SrNiCuSi (space group P-6m2, no. 187), (11-20)-oriented surface, film thickness 4.0 Å; DFT-HSE06; theoretical band gap 0.00 eV
stannous sulfide (space group P212121, no. 19), (001)-oriented surface, film thickness 8.3 Å; DFT-HSE06; theoretical band gap 1.81 eV; vs experiment: bulk SnS (Pnma): band gap 1.09 eV (300 K, indirect)
Cs4Pb3GeSb4 (space group Cm, no. 8); BEEF-vdW; theoretical band gap 0.24 eV
Ba2SI2 (space group C2/m, no. 12); B1WC; theoretical band gap 3.72 eV
CsMgBi (space group P4/nmm, no. 129), (100)-oriented surface, film thickness 5.0 Å; DFT-HSE06; theoretical band gap 1.34 eV
InAl4As2Sb3 (space group Cm, no. 8); DFT-HSE06; theoretical band gap 1.47 eV
Fe3Pt4Ni2 (space group C2/m, no. 12), (100)-oriented surface, film thickness 15.7 Å; DFT-HSE06; theoretical band gap 0.00 eV
Sc2Ag2C (space group R-3m, no. 166), (10-11)-oriented surface, film thickness 11.2 Å; DFT (LDA); theoretical band gap 0.00 eV